First-principles data

Calculations on lithium dysprosium oxide (LiDyO2) in P21/c with DFT-r2SCAN (remark: 4f levels left out) yield a theoretical Eg of 4.7 eV.

With DFT-r2SCAN, we obtain for Pd2CuAg in R-3m a formation enthalpy of -0.1 eV per atom.

Calculations on mercury indium oxide (HgIn15O24) in P-1 with DFT-r2SCAN yield a mean atomic volume of 13 Å^3/atom.

With r²SCAN+rVV10, we obtain for InGa2Te3 in C2/m a formation enthalpy of -0.4 eV per atom.